Formula & Case & Theory & Remark & Result \\
\hline
adlayer of tmeda on Al-terminated NiAl(100) & 1.49 nm² cell, tmeda: tetramethylethylenediamine & rev-vdW-DF2 & not checked against measurements; at best metastable in rev-vdW-DF2; a forced packing, past saturation & ΔE$_{ads}$ per adsorbate (mean, 3.3 nm^-2, negative = exothermic) -0.78 eV \\
NH$_{3}$ adsorbed on Al/Ru-terminated RuAl(110) & 1.01 nm² surface supercell & RPBE//rev-vdW-DF2 & not checked against measurements & ΔE$_{ads}$ per adsorbate (mean, 1.0 nm^-2, negative = exothermic) -0.62 eV; ΔE$_{ads}$ per adsorbate (mean, 2.0 nm^-2, negative = exothermic) -0.56 eV; ΔE$_{ads}$ per adsorbate (mean, 3.0 nm^-2, negative = exothermic) -0.47 eV; ΔE$_{ads}$ per adsorbate (mean, 3.9 nm^-2, negative = exothermic) -0.42 eV; ΔE$_{ads}$ per adsorbate (mean, 4.9 nm^-2, negative = exothermic) -0.30 eV; ΔE$_{ads}$ per adsorbate (mean, 5.9 nm^-2, negative = exothermic) -0.22 eV \\
AlCl adlayer on the Al/Cu-terminated (001) surface of η2-CuAl (axis setting b < c < a) & 1.23 nm² surface supercell & RPBE//rev-vdW-DF2 & not checked against measurements; at best metastable in rev-vdW-DF2 & ΔE$_{ads}$ per adsorbate (mean, 9.7 nm^-2, negative = exothermic) -1.37 eV \\